| Crystal | Space group | Case | Theory | Remark | Result |
|---|---|---|---|---|---|
| BrGe2P | Pmn2_1, #31 | - | rev-vdW-DF2 | - | lattice parameter along the a axis 3.766 Å; unit-cell parameter b 10.99 Å; unit-cell parameter c 4.520 Å; mass density 4.546 g cm⁻³; average distance from each atom to its closest neighbor 2.501 Å; mean interlayer spacing ⟨d⟩ 10.99 Å |
| PbZnTe2 | P63mc | sheet, 3 layers | PBE+D3(BJ) | doubtful | electron affinity χ 4.11 eV |